{"formula": "ZnRu3Mn3P4", "sg": "P-6m2", "case": "substitutional boron impurity at the phosphorus site (9-fold site), site fraction 1/12", "xc": "r2SCAN", "density of states within about 0.4 eV of the Fermi level [states/eV per atom]": 0.385, "spin polarisation near the Fermi level [%]": -5.95, "net spin moment of the cell [μB]": 28.75, "largest spin moment on one atom [μB]": 3.316}
{"formula": "VW3S6Se2", "sg": "Imm2", "case": "substitutional phosphorus impurity at the sulfur site (next to 3 W), site fraction 1/12", "xc": "r²SCAN+D3(BJ)", "density of states within about 0.4 eV of the Fermi level [states/eV per atom]": 0.406}
{"formula": "AlCo3Sc2", "sg": "P6_3/mmc", "xc": "r²SCAN-L", "density of states within about 0.4 eV of the Fermi level [states/eV per atom]": 1.162}
{"formula": "Cu2Pt9Mo", "sg": "P4/mmm", "case": "neutral platinum-on-copper antisite defect, 48 atoms/cell", "xc": "OFR2", "density of states within about 0.4 eV of the Fermi level [states/eV per atom]": 1.009}